r²SCAN+rVV10 predicts that BaBe2Cl6 in C2/c has an electron effective mass m_e* along the b direction of 1.8 m₀, an effective electron mass in the c direction of 1.9 m₀ and a m_e* (⊥ bc) of 2.7 m₀. r²SCAN+rVV10 gives monoclinic C10H16Ag2Br4N4 in P21/c an electron effective mass m_e* along the b direction of 2.7 m₀, an electron effective mass m_e* at 8° to [101] of 5.9 m₀ and an electron effective mass m_e* at 14° to [10−1] of 16 m₀. r²SCAN+rVV10 predicts that triclinic C5H5AuClNO in P-1 has an electron mass 5° off the c-axis of 1.7 m₀, an electron effective mass m_e* at 10° to [1−10] of 9.5 m₀ and an electron effective mass m_e* at 26° to [110] of 48 m₀. r2SCAN meta-GGA predicts that monoclinic Bi6TiO8(PO4)2 in C2 has an electron effective mass m_e* along the b direction of 1.1 m₀. r2SCAN meta-GGA gives monoclinic K3Na2OsO6 in C2/m an electron effective mass along [100] of 1.9 m₀, an electron effective mass m_e* along the b direction of 2.3 m₀ and a conduction-band effective mass normal to the (001) plane of 26 m₀. r²SCAN+rVV10 gives monoclinic K3CePu2Se6 in C2/m an electron effective mass m_e* along the b direction of 10 m₀ and an electron effective mass at 2° from the a axis of 14 m₀. r2SCAN meta-GGA predicts that orthorhombic Ba(OH)F in Pmn21 has an effective electron mass in the c direction of 0.48 m₀, an electron effective mass along [100] of 0.52 m₀ and an electron effective mass m_e* along the b direction of 0.54 m₀. r²SCAN+rVV10 predicts that monoclinic CsPuSnTe3 in P21/m has an electron effective mass m_e* along the b direction of 8.2 m₀. r2SCAN meta-GGA predicts that trigonal YCu3S3 in P-31m has a m_e* in the ab plane of 0.87 m₀ and an effective electron mass in the c direction of 1.4 m₀. r2SCAN meta-GGA gives tetragonal BaTcO4 in I41/a a m_e* in the ab plane of 1.8 m₀ and an effective electron mass in the c direction of 5.4 m₀. r²SCAN+rVV10 gives monoclinic C8H12Cu2O8P2 in P21/c an electron effective mass m_e* along the b direction of 14 m₀. r²SCAN+rVV10 predicts that orthorhombic CsH2SI in Pmma has an electron effective mass along [100] of 0.42 m₀, an effective electron mass in the c direction of 0.50 m₀ and an electron effective mass m_e* along the b direction of 0.71 m₀. r²SCAN+rVV10 predicts that Rb2GeS3 in C2/m has an electron effective mass m_e* along the b direction of 0.90 m₀, an electron effective mass m_e* at 22° to [101] of 0.91 m₀ and a [10−1]-direction electron mass of 2.9 m₀. r2SCAN meta-GGA predicts that monoclinic Ag3PdF6 in P21/c has an electron effective mass m_e* along the b direction of 2.8 m₀, an electron effective mass at 5° from the a axis of 3.4 m₀ and a m_e* at 5° from the ab-plane normal of 4.5 m₀. r²SCAN+rVV10 predicts that monoclinic K2HgNpS4 in P2/m has an electron effective mass m_e* along the b direction of 4.3 m₀ and an electron effective mass along [100] of 7.1 m₀. r²SCAN+U+rVV10 predicts that trigonal TlCrGe2Br8 in P-3 has a m_e* in the ab plane of 1.7 m₀ and an effective electron mass in the c direction of 8.1 m₀. r2SCAN meta-GGA predicts that tetragonal PbBiO2At in I4mm has a m_e* in the ab plane of 0.21 m₀ and an effective electron mass in the c direction of 5.0 m₀. r²SCAN+rVV10 predicts that monoclinic Tl3O(OH) in C2/m has an electron effective mass m_e* along the b direction of 0.33 m₀, a m_e* at 11° from the ab-plane normal of 2.1 m₀ and an electron effective mass at 11° from the a axis of 4.0 m₀. r²SCAN+rVV10 predicts that monoclinic YCuSnTe3 in P21/m has an electron mass 2° off the c-axis of 0.12 m₀, an electron effective mass m_e* along the b direction of 0.52 m₀ and an electron effective mass at 2° from the normal to the bc plane of 1.9 m₀. r2SCAN meta-GGA predicts that SrSn(SO4)2 in P-3 has a m_e* in the ab plane of 1.2 m₀ and an effective electron mass in the c direction of 25 m₀. r2SCAN meta-GGA predicts that tetragonal Rb2KZrOF5 in I4mm has a m_e* in the ab plane of 0.55 m₀ and an effective electron mass in the c direction of 0.54 m₀. r²SCAN+rVV10 gives triclinic C8H16Cl2CuHg2N8 in P-1 a [1−10]-direction electron mass of 11 m₀. r²SCAN+rVV10 predicts that monoclinic C28H18Br4CoF2N2O2 in C2 has an electron effective mass m_e* at 7° to [101] of 12 m₀. r²SCAN+rVV10 gives K2Au2ThTe4 in C2/m an electron mass 2° off the c-axis of 0.34 m₀, an electron effective mass m_e* along the b direction of 0.37 m₀ and an electron effective mass at 2° from the normal to the bc plane of 1.1 m₀. r²SCAN+rVV10 predicts that monoclinic NaBaAsS3 in P21/c has an electron effective mass at 7° from the normal to the bc plane of 0.32 m₀, an electron effective mass m_e* along the b direction of 0.91 m₀ and an electron mass 7° off the c-axis of 1.8 m₀. r²SCAN+rVV10 predicts that orthorhombic Ba2CeMnS5 in Cmc21 has an electron effective mass along [100] of 9.9 m₀. r²SCAN+U predicts that rhombohedral La2MgNiO6 in R-3 has a m_e* in the ab plane of 1.5 m₀ and an effective electron mass in the c direction of 1.3 m₀. r2SCAN meta-GGA gives AgScS2 in R3m a m_e* in the ab plane of 0.65 m₀ and an effective electron mass in the c direction of 1.1 m₀. r²SCAN+rVV10 predicts that monoclinic Sr2P7Cl in C2/c has an electron mass 5° off the c-axis of 2.9 m₀, an electron effective mass at 5° from the normal to the bc plane of 8.7 m₀ and an electron effective mass m_e* along the b direction of 10 m₀. r²SCAN+rVV10 predicts that trigonal Cs3Mg2SnCl9 in P-3m1 has a m_e* in the ab plane of 0.40 m₀ and an effective electron mass in the c direction of 0.71 m₀. r²SCAN+U predicts that trigonal CaMn(PO4)2 in P-3 has a m_e* in the ab plane of 13 m₀ and an effective electron mass in the c direction of 11 m₀. r2SCAN meta-GGA predicts that tetragonal Ba3In2O5Te in P4/mmm has a m_e* in the ab plane of 0.23 m₀ and an effective electron mass in the c direction of 0.19 m₀.